First-principles data

2H-Si<sub>0.5</sub>Ge<sub>0.5</sub>
functional: DFT-PBE
formation energy from the elements: 0.05 eV atom⁻¹